DFT results

Task: estimate the r2SCAN shifted to the HSE06 gap result for Ho₃O₇Re (space group C222₁, No. 20).
Answer: zero-frequency electronic refractive index 2.11, ε_inf 4.46, refractive index at a wavelength of 589 nm 2.24, optical anisotropy Δn in the long-wavelength limit 0.053, birefringence at 589 nm 0.139 and direct-transition absorption onset at α = 1 × 10⁴ cm⁻¹ 2.03 eV

Q: What does r2SCAN+U+rVV10 shifted to the HSE06 gap give for Br₆HgTi₂ (space group C2/m, No. 12)?
A: The zero-frequency electronic refractive index is 2.01, the ε_inf is 4.04, the refractive index at a wavelength of 589 nm is 2.26, the optical anisotropy Δn in the long-wavelength limit is 0.143, the birefringence at 589 nm is 0.357 and the direct-transition absorption onset at α = 1 × 10⁴ cm⁻¹ is 2.20 eV.

Task: estimate the r2SCAN+rVV10 shifted to the HSE06 gap result for Ba₃S₅Si (space group Pnma, No. 62).
Answer: zero-frequency electronic refractive index 2.20, ε_inf 4.85, refractive index at a wavelength of 589 nm 2.29, optical anisotropy Δn in the long-wavelength limit 0.032, birefringence at 589 nm 0.034 and V_d 20

Task: estimate the r2SCAN+rVV10 shifted to the HSE06 gap result for AsAuKRb (space group Ama2, No. 40).
Answer: zero-frequency electronic refractive index 2.63, ε_inf 6.92, refractive index at a wavelength of 589 nm 3.28, optical anisotropy Δn in the long-wavelength limit 0.557, birefringence at 589 nm 0.838 and direct-transition absorption onset at α = 1 × 10⁴ cm⁻¹ 2.12 eV

Task: estimate the r2SCAN shifted to the HSE06 gap result for O₅TeW (space group Cc, No. 9).
Answer: zero-frequency electronic refractive index 2.23, ε_inf 4.96, refractive index at a wavelength of 589 nm 2.32, optical anisotropy Δn in the long-wavelength limit 0.246, birefringence at 589 nm 0.277 and V_d 18

Q: What does r2SCAN+rVV10 shifted to the HSE06 gap give for C₁₆H₁₆BLiO₂₀ (space group I4̄, No. 82)?
A: The zero-frequency electronic refractive index is 1.54, the ε_inf is 2.36, the refractive index at a wavelength of 589 nm is 1.55, the optical anisotropy Δn in the long-wavelength limit is 0.076, the birefringence at 589 nm is 0.082 and the V_d is 64.

Q: What does r2SCAN+rVV10 shifted to the HSE06 gap give for C₁₄H₁₀BrN₃O₃S (space group P1̄, No. 2)?
A: The zero-frequency electronic refractive index is 1.88, the ε_inf is 3.55, the refractive index at a wavelength of 589 nm is 1.97, the optical anisotropy Δn in the long-wavelength limit is 0.446, the birefringence at 589 nm is 0.529 and the direct-transition absorption onset at α = 1 × 10⁴ cm⁻¹ is 2.73 eV.

Task: estimate the r2SCAN shifted to the HSE06 gap result for O₈RuSr₄Ti (space group Cmmm, No. 65).
Answer: zero-frequency electronic refractive index 2.13, ε_inf 4.54, refractive index at a wavelength of 589 nm 2.22, optical anisotropy Δn in the long-wavelength limit 0.024, birefringence at 589 nm 0.025 and direct-transition absorption onset at α = 1 × 10⁴ cm⁻¹ 3.05 eV

Q: What does r2SCAN shifted to the HSE06 gap give for Ca₂O₇S₂ (space group P1̄, No. 2)?
A: The zero-frequency electronic refractive index is 1.68, the ε_inf is 2.82, the refractive index at a wavelength of 589 nm is 1.69, the optical anisotropy Δn in the long-wavelength limit is 0.077, the birefringence at 589 nm is 0.081 and the V_d is 61.

Task: estimate the r2SCAN shifted to the HSE06 gap result for SrBiO3 (space group C2/c).
Answer: zero-frequency electronic refractive index 2.48, ε_inf 6.16, refractive index at a wavelength of 589 nm 4.33, optical anisotropy Δn in the long-wavelength limit 0.089, birefringence at 589 nm 0.557 and direct-transition absorption onset at α = 1 × 10⁴ cm⁻¹ 1.95 eV

Q: What does r2SCAN+rVV10 shifted to the HSE06 gap give for C₃₂H₂₂Cd₂N₆O₁₄ (space group P1̄, No. 2)?
A: The zero-frequency electronic refractive index is 1.74, the ε_inf is 3.03, the refractive index at a wavelength of 589 nm is 1.78, the optical anisotropy Δn in the long-wavelength limit is 0.257, the birefringence at 589 nm is 0.289 and the V_d is 23.

Task: estimate the r2SCAN+rVV10 shifted to the HSE06 gap result for CuTe2Br (space group P21/c).
Answer: zero-frequency electronic refractive index 3.04, ε_inf 9.24, refractive index at a wavelength of 589 nm 3.69, optical anisotropy Δn in the long-wavelength limit 0.311, birefringence at 589 nm 0.364 and direct-transition absorption onset at α = 1 × 10⁴ cm⁻¹ 1.65 eV

Q: What does r2SCAN+rVV10 shifted to the HSE06 gap give for Br₆In₂Np (space group P2₁/c, No. 14)?
A: The zero-frequency electronic refractive index is 2.14, the ε_inf is 4.60, the refractive index at a wavelength of 589 nm is 2.39, the optical anisotropy Δn in the long-wavelength limit is 0.008, the birefringence at 589 nm is 0.062 and the direct-transition absorption onset at α = 1 × 10⁴ cm⁻¹ is 2.08 eV.

Q: What does r2SCAN+rVV10 shifted to the HSE06 gap give for ordered SnAs₀.₅P₀.₅ (space group R3m, No. 160)?
A: The zero-frequency electronic refractive index is 3.18, the ε_inf is 10.1, the refractive index at a wavelength of 589 nm is 3.98, the optical anisotropy Δn in the long-wavelength limit is 0.153, the birefringence at 589 nm is 0.387 and the direct-transition absorption onset at α = 1 × 10⁴ cm⁻¹ is 1.77 eV.

Task: estimate the r2SCAN+rVV10 shifted to the HSE06 gap result for FrHgPo (space group Immm, No. 71).
Answer: zero-frequency electronic refractive index 3.94, ε_inf 15.6, refractive index at a wavelength of 589 nm 2.78, optical anisotropy Δn in the long-wavelength limit 3.177, birefringence at 589 nm 0.755 and direct-transition absorption onset at α = 1 × 10⁴ cm⁻¹ 0.37 eV

Task: estimate the r2SCAN+rVV10 shifted to the HSE06 gap result for AcRb₂S₄Sc (space group P2/m, No. 10).
Answer: zero-frequency electronic refractive index 2.17, ε_inf 4.70, refractive index at a wavelength of 589 nm 2.29, optical anisotropy Δn in the long-wavelength limit 0.116, birefringence at 589 nm 0.157 and V_d 12

Q: What does r2SCAN shifted to the HSE06 gap give for As₃Ca₃NbO (space group Pnma, No. 62)?
A: The zero-frequency electronic refractive index is 2.89, the ε_inf is 8.33, the refractive index at a wavelength of 589 nm is 3.93, the optical anisotropy Δn in the long-wavelength limit is 0.498, the birefringence at 589 nm is 1.370 and the direct-transition absorption onset at α = 1 × 10⁴ cm⁻¹ is 1.87 eV.

Q: What does r2SCAN+U+rVV10 shifted to the HSE06 gap give for Na2V3Br8 (space group R-3m)?
A: The zero-frequency electronic refractive index is 1.84, the ε_inf is 3.38, the refractive index at a wavelength of 589 nm is 1.87, the optical anisotropy Δn in the long-wavelength limit is 0.024, the birefringence at 589 nm is 0.027 and the V_d is 33.

Q: What does r2SCAN+rVV10 shifted to the HSE06 gap give for I₂Se₂Sn₃ (space group C2/m, No. 12)?
A: The zero-frequency electronic refractive index is 3.53, the ε_inf is 12.5, the refractive index at a wavelength of 589 nm is 4.47, the optical anisotropy Δn in the long-wavelength limit is 0.545, the birefringence at 589 nm is 1.193 and the direct-transition absorption onset at α = 1 × 10⁴ cm⁻¹ is 1.02 eV.

Task: estimate the r2SCAN+rVV10 shifted to the HSE06 gap result for Bi₃LaSe₆ (space group P2₁/m, No. 11).
Answer: zero-frequency electronic refractive index 3.41, ε_inf 11.7, refractive index at a wavelength of 589 nm 4.31, optical anisotropy Δn in the long-wavelength limit 0.105, birefringence at 589 nm 0.224 and direct-transition absorption onset at α = 1 × 10⁴ cm⁻¹ 1.79 eV

Task: estimate the r2SCAN shifted to the HSE06 gap result for Ca₅N₄U (space group C2/m, No. 12).
Answer: zero-frequency electronic refractive index 3.24, ε_inf 10.5, refractive index at a wavelength of 589 nm 2.56, optical anisotropy Δn in the long-wavelength limit 0.869, birefringence at 589 nm 0.840 and direct-transition absorption onset at α = 1 × 10⁴ cm⁻¹ 0.74 eV

Task: estimate the r2SCAN shifted to the HSE06 gap result for F₅SbZn (space group P2₁/c, No. 14).
Answer: zero-frequency electronic refractive index 1.65, ε_inf 2.71, refractive index at a wavelength of 589 nm 1.67, optical anisotropy Δn in the long-wavelength limit 0.050, birefringence at 589 nm 0.054 and V_d 39

Q: What does r2SCAN shifted to the HSE06 gap give for NaCuPaS3 (space group Cmcm)?
A: The zero-frequency electronic refractive index is 2.36, the ε_inf is 5.56, the refractive index at a wavelength of 589 nm is 2.56, the optical anisotropy Δn in the long-wavelength limit is 0.244, the birefringence at 589 nm is 0.361 and the direct-transition absorption onset at α = 1 × 10⁴ cm⁻¹ is 2.14 eV.

Task: estimate the r2SCAN+U shifted to the HSE06 gap result for O₈RbUV₂ (space group P3̄m1, No. 164).
Answer: zero-frequency electronic refractive index 1.87, ε_inf 3.52, refractive index at a wavelength of 589 nm 1.93, optical anisotropy Δn in the long-wavelength limit 0.070, birefringence at 589 nm 0.068 and V_d 22